[r²SCAN + T-matrix and Boltzmann transport] zinc-blende GaAs (F-43m), Er on Ga's site, neutral, 1e20 defects/cm³ (remark: this method missed its lab check): mean phonon-defect scattering rate τ⁻¹ at 0.5 THz from the mass perturbation VM alone = 0.023 ns⁻¹, mean phonon-defect scattering rate τ⁻¹ at 1 THz from the mass perturbation VM alone = 0.59 ns⁻¹, mean phonon-defect scattering rate τ⁻¹ at 1.5 THz from the mass perturbation VM alone = 9.5 ns⁻¹, mean phonon-defect scattering rate τ⁻¹ at 2 THz from the mass perturbation VM alone = 54 ns⁻¹, mean phonon-defect scattering rate τ⁻¹ at 3 THz from the mass perturbation VM alone = 20 ns⁻¹, mean phonon-defect scattering rate τ⁻¹ at 4 THz from the mass perturbation VM alone = 6.4 ns⁻¹
[PBEsol (partly with r²SCAN force constants) + T-matrix and Boltzmann transport] 3C-SiC (F-43m), Fe on C's site, charge +1, 1 unpaired electron, Fe relaxed off the site, like an interstitial beside a vacancy, no free-carrier scattering, 1e20 defects/cm³ (remark: the same calculation in r2SCAN missed its lab check on dopants that give free carriers; leaves out scattering by the defect's spin or reorientation; from a small supercell, whose images affect the defect strongly; rough, as it relaxed to another structure than r2SCAN's; that move may be an artifact of one k-point; sensitive to a small gap between the defect's levels): mean phonon-defect scattering rate τ⁻¹ at 2 THz from the mass perturbation VM alone = 0.21 ns⁻¹, mean phonon-defect scattering rate τ⁻¹ at 3 THz from the mass perturbation VM alone = 1.3 ns⁻¹, mean phonon-defect scattering rate τ⁻¹ at 4 THz from the mass perturbation VM alone = 5.8 ns⁻¹, mean phonon-defect scattering rate τ⁻¹ at 6 THz from the mass perturbation VM alone = 82 ns⁻¹, mean phonon-defect scattering rate τ⁻¹ at 8 THz from the mass perturbation VM alone = 94 ns⁻¹, mean phonon-defect scattering rate τ⁻¹ at 12 THz from the mass perturbation VM alone = 48 ns⁻¹
[r²SCAN + T-matrix and Boltzmann transport] germanium-I, substitutional In dopant, -1 charge state, 1 × 10²⁰ defects per cm³, excluding phonon scattering by free carriers (remark: this method missed its lab check on dopants that give free carriers): mean phonon-defect scattering rate τ⁻¹ at 0.5 THz from the mass perturbation VM alone = 0.0038 ns⁻¹, mean phonon-defect scattering rate τ⁻¹ at 1 THz from the mass perturbation VM alone = 0.075 ns⁻¹, mean phonon-defect scattering rate τ⁻¹ at 1.5 THz from the mass perturbation VM alone = 0.64 ns⁻¹, mean phonon-defect scattering rate τ⁻¹ at 2 THz from the mass perturbation VM alone = 6.6 ns⁻¹, mean phonon-defect scattering rate τ⁻¹ at 3 THz from the mass perturbation VM alone = 7.1 ns⁻¹, mean phonon-defect scattering rate τ⁻¹ at 4 THz from the mass perturbation VM alone = 2.5 ns⁻¹
[HSE06 (partly with r²SCAN force constants) + T-matrix and Boltzmann transport] wurtzite ZnO (P63mc), S on O's site, neutral, 1e20 defects/cm³ (remark: the same calculation in r2SCAN missed its lab check): mean phonon-defect scattering rate τ⁻¹ at 1.5 THz from the mass perturbation VM alone = 0.045 ns⁻¹, mean phonon-defect scattering rate τ⁻¹ at 2 THz from the mass perturbation VM alone = 0.14 ns⁻¹, mean phonon-defect scattering rate τ⁻¹ at 3 THz from the mass perturbation VM alone = 1.2 ns⁻¹, mean phonon-defect scattering rate τ⁻¹ at 4 THz from the mass perturbation VM alone = 0.97 ns⁻¹